Simulation summary

crystal	space group	case	method	remark	surface energy [J/m2]
PdAg2O3	R32, no. 155	(01-18) slab	DFT-r2SCAN	-	0.77
TaTlO3F2	Cc, no. 9	(71-1) slab	DFT-r2SCAN	perhaps lowered by a distortion	0.80
Hg2PoSe	P2/m, no. 10	(10-1) slab	r²SCAN+rVV10	-	0.26
Ta2KRb3Cs2O8	R3, no. 146	(41-50) slab	DFT-r2SCAN	-	0.27